compound & symmetry & system & functional & remark & result \\
\hline
Cu$_2$ZnSiTeS$_3$ & Cm & - & Boltzmann equation in r2SCAN & - & r2SCAN BTE coherent share of κ$_{lat}$ at room temperature 1.70 %; κ$_L$,max/κ$_L$,min at room temperature (r2SCAN, BTE) 1.28; minimum over directions of the lattice thermal conductivity κ$_l$ at room temperature from r2SCAN Boltzmann transport 5.10 W/m-K; average frequency-normalised phonon broadening at room temperature at the r2SCAN level 2.9 %; average lattice thermal conductivity at room temperature from the Boltzmann transport equation with r2SCAN 5.68 W/m-K \\
cupric triflate & P$\bar{1}$ & - & r2SCAN+U+rVV10 & - & bulk modulus 21 GPa \\
AlTa$_2$O$_6$ & P4$_2$/mnm & - & r2SCANh & - & calculated smallest direct gap 1.49 eV; calculated energy gap including spin-orbit interaction 1.40 eV; theoretical density 8.42 g/cc; decomposition energy ΔE$_d$ (compound minus competing phases) 33 meV per atom \\
Ba(N3)2 & P21/m & - & HSE06 with spin-orbit coupling & - & calculated bandgap energy 5.10 eV \\
Heusler ScAg$_2$In & - & - & r2SCAN, from the Fermi surface & - & directionally averaged Drude plasma energy 4.74 eV \\
stannite-type CuZn$_2$InS$_4$ & - & - & r²SCAN & - & κ$_L$ along a at room temperature (BTE, r2SCAN) 13.61 W/m-K; r2SCAN lattice thermal conductivity κ$_L$ in the b direction at room temperature from the phonon Boltzmann equation 13.61 W/m-K; c-axis lattice thermal conductivity at room temperature from the Boltzmann transport equation with r2SCAN 13.44 W/m-K; phonon mean-free-path at a normalised accumulated thermal conductivity of 0.5 at room temperature (Peierls–Boltzmann equation, r²SCAN) 233.9 nm; r2SCAN-BTE orientationally averaged lattice thermal conductivity at room temperature in the isotopically pure limit 13.74 W/m-K; 4-phonon to total scattering rate ratio for heat-carrying modes (phonon BTE, r2SCAN, 300 K) 17.0 % \\
CdSc$_2$O$_4$ & Fd$\bar{3}$m & - & r2SCAN+rVV10 & - & theoretical density 4.90 g/cc; decomposition energy ΔE$_d$ (compound minus competing phases) 11 meV per atom; cohesive energy 6.18 eV/atom \\
TlMn$_3$S$_6$ & P$\bar{3}$m1 & - & r²SCAN & the magnetic order is undecided & magnetic moment 0.96 μB per atom \\
SrCaMnTiO6 & Pma2 & - & r2SCAN+U & - & formation energy per atom -2.98 eV/atom \\
Bi2GeS4 & R-3m & - & HSE06+D3 & - & calculated smallest direct gap 1.04 eV; theoretical density 6.35 g/cc; decomposition energy ΔE$_d$ (compound minus competing phases) 75 meV per atom \\
monoclinic Sr$_2$ScSbO$_6$ & - & - & HSE06 & - & calculated bandgap energy 5.78 eV \\
(10$\bar{1}$1)-oriented TbMn$_6$Sn$_4$Ge$_2$ surface & P6/mmm & - & r²SCAN & - & surface energy per unit area 1.05 J m⁻² \\
YPtGe & Pnma & - & the bands' velocities (r2SCAN, with PBEsol's spin-orbit correction) & - & unscreened free-carrier plasma energy (r2SCAN meta-GGA, any SOC correction included) 3.82 eV \\
Sn5O6 & P21/c & - & r2SCAN+rVV10 & - & vertical energy gap from the conduction band edge to the next band up 0.22 eV; minimum VB1–VB2 splitting over states near the VBM 0.04 eV; lowest hole effective mass in any crystal direction 0.54 m_e; effective hole mass m$_h$* along the direction of largest mass 2.72 m_e; energy separation between the VBM and the opposite-spin valence band edge 0.00 eV; splitting between the top two valence bands at the VBM 0.92 eV \\
perovskite calcium metaplumbate & - & - & PBE0 & - & electronic part of the relative permittivity (ε$_{el}$) 4.77; frequency of the lowest-lying optic mode at the zone centre -5 1/cm; frequency of the highest optical mode at the Γ point (LO–TO splitting included) 651 1/cm \\
In7AlAs8 & F-43m & - & AMSET without the carriers' screening of phonons (r2SCAN's bands fitted to HSE06's, with spin-orbit coupling) & - & Seebeck coefficient calculated with AMSET at 900 K and an electron concentration of 10¹⁹ cm⁻³ -114 μV K⁻¹; electron POP scattering rate at 900 K (undoped crystal) 23.9 per ps; Fröhlich scattering fraction for electrons in the impurity-free crystal at 900 K 92 % \\
Mg$_2$Te$_3$O$_8$ & C2/c & temperature: 300, mass of: Mg, mass: 65.4 & Boltzmann equation in r2SCAN, with Mg's mass set to 65.4 & - & off-diagonal share of the phonon thermal conductivity at room temperature from r2SCAN Boltzmann transport with one atomic species assigned a different mass 13.00 %; 4-phonon to total scattering rate ratio τ$_{4ph}$⁻¹/τ$_{tot}$⁻¹ for heat-carrying modes with one element's mass rescaled (phonon BTE, r2SCAN, 300 K) 7.0 %; Λ$_{50}$ at room temperature (phonon BTE, r2SCAN, mass of one element changed) 29.3 nm; a-axis lattice thermal conductivity κ$_{lat}$ at room temperature with mass substitution on one element (r2SCAN, phonon BTE) 3.10 W/m-K; b-axis lattice thermal conductivity at room temperature (BTE, r2SCAN) with the atomic mass of one element changed 2.63 W/m-K; phonon thermal conductivity in the c direction at room temperature from the BTE with r2SCAN force constants and one element assigned a different mass 3.36 W/m-K \\
Ca3Sn2O7 & Cmc21 & - & r2SCAN with the gap of HSE06, with independent particles & - & film extinction coefficient at 248 nm 0.12; film refractive index at 248 nm 2.22 \\
Tl2IrF6 & P-3m1 & - & HSE06 & - & calculated smallest direct gap 2.05 eV \\
GaCrSbO6 & P42nm & - & r2SCAN+U & - & theoretical density 6.07 g/cc; decomposition energy ΔE$_d$ (compound minus competing phases) 27 meV per atom \\
protactinium diphosphide & P4/nmm & - & r2SCAN+rVV10 & - & magnetic moment 0.00 μB per atom \\
TlY$_5$Te$_5$ & C2/m & - & r²SCAN & - & theoretical density 6.02 g/cc; decomposition energy ΔE$_d$ (compound minus competing phases) -3 meV per atom; cohesive energy 4.56 eV/atom; density of states at the Fermi level 0.10 per eV per atom \\
skutterudite KCo$_4$Sb$_{12}$ & - & - & r²SCAN & - & theoretical density 7.52 g/cc; decomposition energy ΔE$_d$ (compound minus competing phases) 14 meV per atom; cohesive energy 3.12 eV/atom; density of states at the Fermi level 0.20 per eV per atom \\
Sc$_2$Fe$_2$Si$_2$C & C2/m & - & time-dependent r2SCAN & - & main EELS peak energy (TDDFT) 19.1 eV \\